Calculated properties

trigonal Ru2Co [P-3m1] by HISS → calculated band-gap energy 0.00 eV
rhombohedral Rb2SrSe2O8 [R-3m] by mBEEF (remark: doubtful: it includes the strain energy of another functional's geometry) → formation enthalpy -1.79 eV per atom
ST12 germanium, Re_Ge (site 1 of 2), substituted fraction x = 1/48 by MACE-MPA-0 (machine-learned potential) → substitutional energy 2.71 eV
monoclinic InGa4As4Sb [Cm], V_Ga^0 (site 3 of 4), vs. pure elements, 30 atoms/cell by r2SCAN meta-GGA → E_f 3.50 eV
monoclinic In2Al5GaP6Sb2 [Cm] by PET-OMAD-S (machine-learned potential) → formation enthalpy -0.29 eV per atom
tetragonal RhSn2 [I4/mcm], Sc_Sn, substituted fraction x = 1/16 by r2SCAN meta-GGA → unit-cell parameter a 6.437 Å, lattice parameter c 5.687 Å, ⟨d⟩ from the doped site to its 15 NNs 3.214 Å, volume change per atom -0.324 %
monoclinic La3Au8In3 [C2/m], In_La^0 (18-fold site), 28-atom host supercell by HSE06 hybrid DFT → electronic density of states near the Fermi level (within about 0.4 eV) 0.398 states/eV per atom
monoclinic V6C5 [C2/m], neutral N interstitial, 33-atom cell, V-rich by r2SCAN+rVV10 → E_f -0.49 eV
breyite (CaSiO3) [P-1], Sn substituting for Si (site 1 of 3), 1 in 6 by TPSSh → calculated width of the largest electronic gap close to EF 4.738 eV, calculated energy gap between occupied and unoccupied states 4.738 eV
(110)-oriented tetragonal ordered MgS0.5Te0.5 surface [I-42d], 8.6 Å thick film by r2SCAN meta-GGA → surface energy 0.49 J m-2
ScPt2In, (110) film, about 7 Å thick by optB86b-vdW (remark: doubtful) → work function 4.43 eV
(100)-oriented orthorhombic Pd2Al surface [Pnma], 5.4 Å thick film by WC → work function 4.29 eV
tetragonal SrCaIr2Si2 [P4mm], Co_Ir, substituted fraction x = 1/8 by r2SCAN-L (remark: doubtful: it includes the strain energy of another functional's geometry) → substitutional energy 0.92 eV
HfTiV2Se8 [C2/m] by r2SCAN meta-GGA → net magnetic moment μ 0.20 Bohr magnetons per atom
(001)-oriented wolframite-type gallium tantalate surface, 5.0 Å thick film by r2SCAN meta-GGA → electron affinity χ 3.89 eV
PtSi2 [Pnnm], Ir substituting for Pt, 1 in 8 by DFT (PBEsol) → electronic density of states near the Fermi level (within about 0.4 eV) 0.331 states/eV per atom